| compound | symmetry | case | theory | remark | result |
|---|---|---|---|---|---|
| Sc3InN4 | Pm-3m | +1% biaxial strain in the (001) plane | LAK | - | mean atomic volume 12.2 A^3/atom |
| Ag2AuGaF6 | C2/m | - | GGA-PBEsol | - | minimum optical phonon frequency ω_min at the Γ point (imaginary modes negative) 61.29 cm⁻¹ |
| Ca6GeO2Si | P4/mmm | - | SevenNet-l3i5 (machine-learned potential) | - | mean atomic volume 21.2 A^3/atom |
| 1T-NbSe2 | P-3m1 | +1.2% axial strain in the [1-100] direction | GFN1-xTB (tight binding) | - | DOS near EF (about ±0.2 eV) 1.216 states/eV per atom; average Fermi velocity 2.032 10⁵ m/s; energy difference ΔE with respect to the unstrained lattice 0.426 meV per atom; uniaxial stress (+ tensile, − compressive) 0.587 GPa |
| BaCaHf2O12Sr2Ti2 | R3m | - | r²SCAN | - | heat of formation -3.57 eV atom⁻¹ |
| PbSiC2 | Pmm2 | at 0.5 GPa | DFT-LDA | doubtful | average Fermi velocity 6.760 10⁵ m/s |
| C2H6Br5SeTa | Cmc21 | - | MS1 | doubtful: it includes the strain energy of another functional's geometry | heat of formation -0.53 eV atom⁻¹ |
| C10H16N2Se2 | P-1 | pressure: 1 GPa | BEEF-vdW | - | hole eff. mass (directional harmonic avg.) 1.607 m_0 |
| MoRu5 | Cmmm | -2% isotropic strain within the (001) plane | PET-OMat-S (machine-learned potential) | - | mean atomic volume 13.9 A^3/atom |
| Au2PbS4Si | I222 | - | DFT-LDA | - | hole eff. mass (directional harmonic avg.) 0.739 m_0 |
| In4Sc5Sn | P4/mmm | - | GGA-PBEsol | - | heat of formation -0.52 eV atom⁻¹ |
| Ag5Al9Pd | R3 | - | GGA-PBEsol | - | DOS near EF (about ±0.4 eV) 0.277 states/eV per atom |
| SSeTe2Zn4 | I-42m | - | Stillinger-Weber (force field) | - | K0 82 GPa |
| Ru3Ta3W2 | Imm2 | - | PET-OMat-S (machine-learned potential) | - | minimum optical phonon frequency ω_min at the Γ point (imaginary modes negative) 36.80 cm⁻¹ |
| Cd6O8Ti | Fm-3m | pressure: 6 GPa | GLLB-SC | doubtful: the differences between the cells may be largely numerical noise or rounding | electron band mass 0.26 m_0 |
| BrCClY2 | Cm | Cm ordering | r²SCAN+D3(BJ) | - | energy relative to the P1 ordering -0.005 meV per atom |